| formula | space group | system | method | remark | result |
|---|---|---|---|---|---|
| clean NiSi(010) (Pnma setting, b the shortest axis) | - | C atom (in C3NiO3; bonded to O and Ni; one of 2 alike) of reacted Ni(CO)4 (split into C3NiO3 (on Ni and Si) and CO (on Ni)), at a coverage of 0.89/nm² | r²SCAN ΔSCF on r²SCAN+rVV10 geometries | not checked against measurements; the thin slab distorts; the surface is metastable, as it has a lower form; other products may be lower | ΔBE(C 1s) vs. C bonded to O and Ni in Ni(CO)$_{4}$(g), bare-surface work function added -3.06 eV; initial-state part of the C 1s shift (relative to C bonded to O and Ni in gaseous Ni(CO)4, after adding the adsorbate-free surface's work function) -0.04 eV; final-state (screening) part of the C 1s shift (relative to C bonded to O and Ni in gaseous Ni(CO)4, after adding the adsorbate-free surface's work function) -3.02 eV |
| interstitial Cu in amorphous SiBCN containing 8% H | - | ε$_{F}$ = E$_{g}$/2, referenced to the VBM | r²SCAN+rVV10 on r²SCAN geometries | not checked against measurements; the glass is a bond-switching model; no lower charge was tried; the guest binds to a flaw of the glass in some cells | lowest-energy charge state -1 e |
| gaseous PbI3⁻ | - | singlet, anion of: lead triiodide | ωB97X-D3(BJ) | - | ZPE 0.037 eV |
| hydroxylated monoclinic HfO2(001), with 7.6 bridging OH per nm² | - | surface O atom (bonded to 2 Hf, and to Mo of the adsorbate; 0.9 Å below the adsorbate-free surface's top heavy atom) beside the adsorbed product of the step O-H* + MoO2Cl2 → O-MoO2Cl* + HCl, coverage 0.95 per nm² | PBEsol ΔSCF on r²SCAN+rVV10 geometries | its lab check passed, but had no case like this; the product may have lower forms | O 1s binding energy (referenced to the vacuum level of the adsorbate-free surface, calibrated to one measured line) 534.85 eV; ΔE$_{B}$(O 1s) relative to the substrate line -0.56 eV |
| Al at the Σ5 (001) twist grain boundary in fcc Ir | - | substituting for Ir, 2.71 solute atoms per nm² | DFT-r2SCAN | - | minimum Al-Ir internuclear distance 2.47 Å; Bader charge of the Al solute 2.25 e; GB expansion along the plane normal, referenced to the clean GB -0.03 Å |
| *Si$_{2}$H$_{6}$ → *SiH$_{3}$SiH$_{2}$ + *H on Mo(110) predosed with fluorine to 7.1 atoms nm⁻² | - | periodic surface cell of 1.12 square nanometres | RPBE//rev-vdW-DF2 | not checked against measurements; the layer rearranges into a higher form than its reference, and a lower one may exist; an adsorbate has partly split; an adsorbed state may be short-lived; it may split as it lands | ΔE$_{r}$ (each adsorbed species calculated separately) -1.08 eV |
| amorphous InGaZnO4 | - | O atom (bonded to 1 Ga and 2 Zn; 3.29 Å from the defect) at interstitial H (charge -1; as a hydroxyl; nearest metals Zn at 2.4 Å, Zn at 2.4 Å, Zn at 2.4 Å, Zn at 2.9 Å and Zn at 3.0 Å) | LAK on r²SCAN geometries | such values missed their lab check; a learned potential made the glass; metals trap two of the electrons, and in HSE06 such forms are almost never as stable as charge +1; includes a lasting rearrangement of the glass; the sign means little, as η is near 1 | ¹⁷O quadrupolar coupling constant C_Q -4.27 MHz |
| TiN(001)/monoclinic HfO$_{2}$(010)/TiN(001) capacitor | - | O atom (bonded to 2 Hf at 1.96 to 2.00 Å and 1 Ti at 2.05 Å; 2.9 Å from the defect's centre; 2.0 Å into the monoclinic HfO2(010) from the electrode's outer plane) at O on N's site (in the electrode's outer plane) in a stack | r²SCAN ΔSCF | atoms' shifts narrowly missed their lab check; one small model of the interface; the stack has a lower, rebuilt form; the shift's zero is unsure by a few tenths of an eV | binding-energy shift of the O 1s photoelectron line from its mean position in defect-free m-HfO$_{2}$(010) at 3–5.5 Å from the metal -0.24 eV |
| Pd2Si | P-62m | Si on Pd's site, site of multiplicity 3 and symmetry m2m, lowest such form found | RPBE + dilute-defect thermodynamics | not checked against measurements; the crystal distorts easily, so it may depend on the cell | E$_{f}$^eff (300 °C, stoichiometric) 1.80 eV; effective formation energy at 300 °C with 0.2 at.% excess Pd 3.24 eV; effective formation energy at 300 °C with 0.2 at.% excess Si 0.98 eV |
| formation of RhH(NH₂)Cl₃ from RhCl₃ and NH₃ by gas-phase oxidative addition | - | - | transition-state theory with Eckart tunneling on PBE0-D3(BJ)//ωB97X-D3(BJ) | the same calculation in ωB97M-V missed its lab check on rates; a ground state's spin is unsure; needs a change of spin, so may be far slower; may be far slower at low pressure; the pair may be trapped as a complex | log10 of the high-pressure rate constant k$_{∞}$ (cm³ molecule⁻¹ s⁻¹) on the triplet potential energy surface at T = 100 °C -18.9; log10 of the high-pressure rate constant k$_{∞}$ (cm³ molecule⁻¹ s⁻¹) on the triplet potential energy surface at T = 200 °C -17.7; log10 of the high-pressure rate constant k$_{∞}$ (cm³ molecule⁻¹ s⁻¹) on the triplet potential energy surface at T = 300 °C -16.8; log10 of the high-pressure rate constant k$_{∞}$ (cm³ molecule⁻¹ s⁻¹) on the triplet potential energy surface at T = 400 °C -16.1 |
| the aqueous cleavage of the Si-N bond of Si(OH)2-NH in the ring Si(OH)2NH(SiH2NH)2 (a cluster model of silicon nitride) by water | - | 3 further explicit waters, in pure water, direct path with no adduct | B3LYP-D4/C-PCM | this method missed its lab check; ωB97M-V's Si-N barriers are far below those from measured etch rates | Gibbs free energy increase at 25 °C between the two points that define the ωB97M-V barrier 93.2 kJ mol⁻¹ |
| bare Ru(0001) | - | O atom (in C9H10O3Ru; bonded to C) of reacted tricarbonyl(2,3-dimethylbutadiene)ruthenium (split into C8H10O2Ru (on Ru) and CO (on Ru)), coverage 0.99 per nm² | r²SCAN ΔSCF on r²SCAN+rVV10 geometries | its lab check passed, but had no case like this; other products may be lower; a charge-transfer final state, so the main line may lie higher | O 1s core-electron binding energy (CEBE) from E$_{F}$ on a scale anchored to one measured line 532.40 eV |
| O vacancy–F complex near the amorphous Al$_{2}$O$_{3}$/bixbyite In$_{2}$O$_{3}$(001) interface | - | 1.2 Å into the a-Al$_{2}$O$_{3}$ from interface 1 | DFT-HSE06 | one site in one model; a lower structure may be missing; not checked against measurements | passivation reaction energy with respect to F$_{2}$ molecules, with the Fermi level at midgap of bixbyite In$_{2}$O$_{3}$ (negative = exothermic) -3.39 eV; passivation reaction energy (negative if exothermic) from HF, releasing 1/2 H2 (Fermi level at mid-gap of bixbyite In2O3) -0.49 eV |
| a-In-Ga-O (cation ratio In:Ga = 1:1) | - | O atom (bonded to 1 In and 2 Ga at 1.85 to 2.15 Å), non-defective cell, melt-quench realization 2 | DFT-r2SCAN | such values missed their lab check; a learned potential made the glass | ¹⁷O quadrupolar coupling constant C_Q 3.47 MHz; electric-field-gradient (EFG) asymmetry η 0.77 |
| V_Si near the interface of a pseudomorphic Si$_{0.5}$Ge$_{0.5}$ epilayer on Si(001) | - | 2.0 Å into the Si from interface 1, at a site bonded to 4 Si, Fermi level at the VBM of Si0.5Ge0.5, against Si | DFT-r2SCAN | one site in one model; a nearby site is lower; a lower state of another sort isn't counted; not checked against measurements | defect formation energy E$_{f}$ for q = +2 4.76 eV; defect formation energy E$_{f}$ for q = +1 4.30 eV; defect formation energy E$_{f}$ for q = 0 3.96 eV; defect formation energy E$_{f}$ for q = -1 4.01 eV |
| gas-phase fragmentation of As(NH$_{2}$) into atomic arsenic and NH$_{2}$ | - | - | r²SCAN-D4//ωB97X-D3(BJ) | not checked against measurements; a ground state's spin is unsure | bond dissociation energy at 0 K 2.60 eV |